First-principles data

1. amorphous InGaZnO4 of low density (5.53 g/cm³), O atom (bonded to 1 In, 1 Ga and 1 Zn; 3.11 Å from the defect) at an O vacancy holding two H (charge 0; as two H on metals; the missing O was bonded to 1 In and 2 Ga; nearest metals Ga at 1.6 Å, In at 2.2 Å, Ga at 2.5 Å, Zn at 2.9 Å and Ga at 3.6 Å): LAK on r2SCAN geometries (remark: such values missed their lab check; a learned potential made the glass) C_Q(¹⁷O) -4.03 MHz